We ran HSE06+rVV10 on r2SCAN+rVV10 geometries on one Nb atom on free-standing monolayer 1H-WSe2 with two Se vacancies, one in each face and as close as they can be (remark: not checked against measurements; leaving the opening costs more) and found that its trans-sheet penetration energy barrier measured from the as-landed position is 1.97 eV. When one Fe atom on substrate-free monolayer 1H-MoS2 with one vacant Mo site is calculated with r2SCAN+rVV10 (remark: not checked against measurements; the atom falls into the opening, which then holds it; leaving the opening costs more), the trans-sheet penetration energy barrier measured from the as-landed position is 0.00 eV. When single Al atom on freestanding 1T-PtS2 monolayer with two S vacancies at nearest sites on opposite faces is calculated with r2SCAN+rVV10 (remark: not checked against measurements; the empty opening is metastable; a trap on the path costs more to leave; leaving the opening costs more), the trans-sheet penetration energy barrier measured from the as-landed position is 0.58 eV. When one Cr atom on free-standing monolayer 1T-ZrS2 with one S vacancy in the upper face is calculated with RPBE on r2SCAN+rVV10 geometries (remark: not checked against measurements), the crossing barrier from the upper face to the lower face, with the landed adatom as initial state is 2.52 eV and the ΔE‡ for upward passage through the sheet, relative to the landing site on the lower face is 2.37 eV. When single Na atom on free-standing monolayer 1H-MoS2 with a V_MoS3 vacancy complex (one Mo and three neighbouring S, cut from the upper face) is calculated with r2SCAN+rVV10 (remark: not checked against measurements), the crossing barrier from the upper face to the lower face, with the landed adatom as initial state is 1.73 eV and the ΔE‡ for upward passage through the sheet, relative to the landing site on the lower face is 1.74 eV. When single Ir atom on freestanding 1H-MoSe2 monolayer with one Se vacancy in the top Se layer is calculated with rev-vdW-DF2 on r2SCAN+rVV10 geometries (remark: not checked against measurements; from below, a trap on the path costs more to leave), the crossing barrier from the upper face to the lower face, with the landed adatom as initial state is 3.16 eV and the ΔE‡ for upward passage through the sheet, relative to the landing site on the lower face is 0.45 eV. When a single Pt atom on free-standing graphene with a double vacancy in its 555-777 reconstruction is calculated with rev-vdW-DF2 on r2SCAN+rVV10 geometries (remark: not checked against measurements), the trans-sheet penetration energy barrier measured from the as-landed position is 3.05 eV. We ran rev-vdW-DF2 on r2SCAN+rVV10 geometries on lone tantalum adatom on suspended monolayer 1H-MoSe2 with one Mo vacancy and its entire first Se coordination shell of six atoms also vacant (remark: not checked against measurements; the empty opening is metastable; leaving the opening costs more) and found that its trans-sheet penetration energy barrier measured from the as-landed position is 0.79 eV. We ran r2SCAN+rVV10 on an isolated Sn atom on suspended single-layer h-BN containing a hexavacancy (one hexagonal ring removed) (remark: not checked against measurements; leaving the opening costs more) and found that its trans-sheet penetration energy barrier measured from the as-landed position is 0.01 eV. We ran r2SCAN+rVV10 on single Cu atom on free-standing monolayer 1H-WSe2 with a V_WSe3 vacancy complex (one W and three neighbouring Se, cut from the upper face) (remark: not checked against measurements; leaving the opening costs more) and found that its crossing barrier from the upper face to the lower face, with the landed adatom as initial state is 0.02 eV. When one calcium atom on a free-standing, defect-free hexagonal BN monolayer is calculated with r2SCAN+rVV10 (remark: not checked against measurements), the trans-sheet penetration energy barrier measured from the as-landed position is 7.73 eV. We ran HSE06+rVV10 on r2SCAN+rVV10 geometries on a single Cr atom on freestanding graphene containing a 21.8° tilt grain boundary composed of 5-7 rings (remark: not checked against measurements) and found that its trans-sheet penetration energy barrier measured from the as-landed position is 6.36 eV. When one cesium atom on an unsupported, defect-free monolayer of 1H-WS2 is calculated with HSE06+rVV10 on r2SCAN+rVV10 geometries (remark: not checked against measurements), the trans-sheet penetration energy barrier measured from the as-landed position is 14.72 eV and the through-plane migration barrier across the sheet from the deepest site is 14.75 eV. We ran RPBE on r2SCAN+rVV10 geometries on one In atom on free-standing pristine monolayer 1H-MoSe2 (remark: not checked against measurements) and found that its trans-sheet penetration energy barrier measured from the as-landed position is 5.24 eV. We ran r2SCAN+rVV10 on single V adatom on a free-standing pristine 1T-HfSe2 monolayer (remark: not checked against measurements) and found that its trans-sheet penetration energy barrier measured from the as-landed position is 2.24 eV. When one Mo atom on free-standing monolayer 1T-TiS2 with two S vacancies, one in each face and as close as they can be is calculated with rev-vdW-DF2 on r2SCAN+rVV10 geometries (remark: not checked against measurements; the empty opening is metastable; a trap on the path costs more to leave; assumes that the spin changes freely), the trans-sheet penetration energy barrier measured from the as-landed position is 1.25 eV. When one Sc atom on free-standing monolayer h-BN with a 21.8° tilt boundary of pentagons and heptagons, with B-B bonds is calculated with r2SCAN+rVV10 (remark: not checked against measurements; assumes that the spin changes freely), the crossing barrier from the upper face to the lower face, with the landed adatom as initial state is 2.91 eV and the ΔE‡ for upward passage through the sheet, relative to the landing site on the lower face is 3.30 eV. When single Al atom on suspended 1H-MoS2 monolayer with a nearest opposite-face pair of S vacancies at 2% biaxial tension is calculated with rev-vdW-DF2 on r2SCAN+rVV10 geometries (remark: not checked against measurements; a trap on the path costs more to leave), the trans-sheet penetration energy barrier measured from the as-landed position is 1.75 eV. When one Ni atom on free-standing monolayer 1H-MoSe2 with a vacancy of one Mo and three of its Se neighbours (cut from the upper face) is calculated with HSE06+rVV10 on r2SCAN+rVV10 geometries (remark: not checked against measurements; the top is a crossing of two electronic states; assumes that the spin changes freely; leaving the opening costs more), the crossing barrier from the upper face to the lower face, with the landed adatom as initial state is 0.02 eV and the ΔE‡ for upward passage through the sheet, relative to the landing site on the lower face is 0.08 eV. We ran RPBE on r2SCAN+rVV10 geometries on single Al adatom on a free-standing pristine 1T-HfS2 monolayer (remark: not checked against measurements; may not be converged) and found that its trans-sheet penetration energy barrier measured from the as-landed position is 3.45 eV. When one Sc atom on free-standing graphene with a trivacancy is calculated with r2SCAN+rVV10 (remark: not checked against measurements; leaving the opening costs more), the trans-sheet penetration energy barrier measured from the as-landed position is 0.08 eV. When single Co atom on freestanding 1H-WS2 monolayer with one S vacancy in the top S layer is calculated with r2SCAN+rVV10 (remark: not checked against measurements), the crossing barrier from the upper face to the lower face, with the landed adatom as initial state is 4.16 eV and the ΔE‡ for upward passage through the sheet, relative to the landing site on the lower face is 2.80 eV. We ran r2SCAN+rVV10 on one Sr atom on free-standing pristine monolayer 1T-SnS2 (remark: not checked against measurements; a trap on the path costs more to leave) and found that its trans-sheet penetration energy barrier measured from the as-landed position is 2.39 eV. We ran rev-vdW-DF2 on r2SCAN+rVV10 geometries on Mn on free-standing 1L h-BN with a V_B under +6% biaxial strain (tensile) (remark: not checked against measurements) and found that its trans-sheet penetration energy barrier measured from the as-landed position is 0.02 eV. When one Br atom on free-standing pristine monolayer h-BN is calculated with RPBE-D3(0) on r2SCAN+rVV10 geometries (remark: r2SCAN+rVV10 missed the one such barrier measured; bonds of the sheet break open; the atom probably desorbs more easily than it passes; partly strain, at r2SCAN+rVV10's lattice constant), the energy barrier from its landing spot through the sheet to the opposite side is 9.72 eV. We ran rev-vdW-DF2 on r2SCAN+rVV10 geometries on Ir single atom + V_Se(top) in free-standing 1T-HfSe2 monolayer (remark: not checked against measurements; may not be converged; leaving the opening costs more) and found that its crossing barrier from the upper face to the lower face, with the landed adatom as initial state is 1.78 eV and its ΔE‡ for upward passage through the sheet, relative to the landing site on the lower face is 1.03 eV. We ran HSE06+rVV10 on r2SCAN+rVV10 geometries on single Ga adatom on a free-standing pristine 1T-SnS2 monolayer (remark: not checked against measurements; a trap on the path costs more to leave) and found that its trans-sheet penetration energy barrier measured from the as-landed position is 2.88 eV. We ran RPBE on r2SCAN+rVV10 geometries on Nb adatom on free-standing graphene with a F-passivated six-atom pore (one ring missing), one F on each of the 6 rim atoms (remark: not checked against measurements; a trap on the path costs more to leave) and found that its trans-sheet penetration energy barrier measured from the as-landed position is 0.41 eV. We ran r2SCAN+rVV10 on one W atom on free-standing monolayer 1H-WS2 with two neighbouring S vacancies in the upper face (remark: not checked against measurements; from below, a trap on the path costs more to leave; leaving the opening costs more) and found that its crossing barrier from the upper face to the lower face, with the landed adatom as initial state is 3.36 eV and its ΔE‡ for upward passage through the sheet, relative to the landing site on the lower face is 1.71 eV. We ran rev-vdW-DF2 on single Cr atom on freestanding 1H-TaS2 monolayer with one S vacancy in the top S layer (remark: not checked against measurements; a trap on the path costs more to leave; assumes that the spin changes freely) and found that its crossing barrier from the upper face to the lower face, with the landed adatom as initial state is 1.93 eV and its ΔE‡ for upward passage through the sheet, relative to the landing site on the lower face is 2.27 eV. When one Ti atom on free-standing graphene with a single C vacancy is calculated with rev-vdW-DF2 on r2SCAN+rVV10 geometries (remark: not checked against measurements; leaving the opening costs more), the trans-sheet penetration energy barrier measured from the as-landed position is 3.76 eV. We ran rev-vdW-DF2 on r2SCAN+rVV10 geometries on Mn single atom + V_S(top) in free-standing 1T-PtS2 monolayer (remark: not checked against measurements; from below, a trap on the path costs more to leave) and found that its crossing barrier from the upper face to the lower face, with the landed adatom as initial state is 1.86 eV and its ΔE‡ for upward passage through the sheet, relative to the landing site on the lower face is 1.18 eV.